GeO2(100) [P4_2/mnm]/CuBS2(101) [I-42d]; r2SCAN+rVV10; separation work: 0.672 J m⁻²; shortest nearest-neighbour distance across the interface: 1.97 angstrom; dipole potential step across the interface: 0.591 eV
Na2S(111) [Fm-3m]/ZnSe(110) [F-43m]; r2SCAN+rVV10; separation work: 0.322 J m⁻²; shortest nearest-neighbour distance across the interface: 2.33 angstrom; dipole potential step across the interface: -1.81 eV
CaSe(100) [Fm-3m]/BaSnO3(100) [Pm-3m]; r2SCAN+rVV10; separation work: 1.83 J m⁻²; shortest nearest-neighbour distance across the interface: 2.59 angstrom; dipole potential step across the interface: 0.525 eV
Ag(111) [Fm-3m]/BAs(111)B [F-43m], fit 2; r2SCAN+rVV10 (remark: this method failed a lab check: work of separation); separation work: 1.46 J m⁻²
I4/mmm SnF4(001) on Fd-3m Ge(100); r2SCAN+rVV10; separation work: 0.477 J m⁻²; shortest nearest-neighbour distance across the interface: 2.03 angstrom; dipole potential step across the interface: 1.96 eV
SiO2(101) [P4_12_12]/As2O5(101) [P2_12_12_1]; r2SCAN+rVV10; separation work: 1.72 J m⁻²; shortest nearest-neighbour distance across the interface: 1.68 angstrom; dipole potential step across the interface: 0.953 eV
Fm-3m RbCl(100) on R-3m RbLaSe2(10-14); r2SCAN+rVV10; separation work: 0.513 J m⁻²; shortest nearest-neighbour distance across the interface: 3.08 angstrom; dipole potential step across the interface: -1.07 eV
R-3c InF3(10-11) on R-3 CaPdF6(10-11), fit 3; r2SCAN+rVV10; separation work: 0.940 J m⁻²; shortest nearest-neighbour distance across the interface: 2.14 angstrom; dipole potential step across the interface: 1.25 eV
LiBr(100) [Fm-3m]/CuAlS2(110) [I-42d]; r2SCAN+rVV10; separation work: 0.392 J m⁻²; shortest nearest-neighbour distance across the interface: 2.40 angstrom; dipole potential step across the interface: -1.23 eV
Ta(110) in contact with Ta-ended ε-Fe2N-structured Ta2N(0001); r2SCAN+rVV10; ideal work of separation (W_sep): 5.89 J m⁻²; min(W_sep, 2γ_metal): 5.72 J m⁻²; θ_c: 0 °; interface spacing: 2.35 angstrom
Ti2AlC(0001) [P6_3/mmc]/SnO2(100) [P4_2/mnm]; r2SCAN+rVV10 (remark: this method failed a lab check: work of separation); separation work: 5.28 J m⁻²
P42/mnm IrO2(100) on Pnma YScO3(001), fit 2; r2SCAN+rVV10 (remark: this method failed a lab check: work of separation); separation work: 3.54 J m⁻²